Ir-site W in amorphous Ir$_{45}$Ta$_{55}$, mean across local environments, one per site; r²SCAN (remark: not checked against measurements; a learned potential made the glass; only 2 sites gave a value; sites were chosen for an easy hop of the host's atom); binding energy of the solute–V_Ir pair at neighbouring sites (positive = bound): -0.19 eV; activation barrier for a jump into an adjacent vacant Ir site: 0.91 eV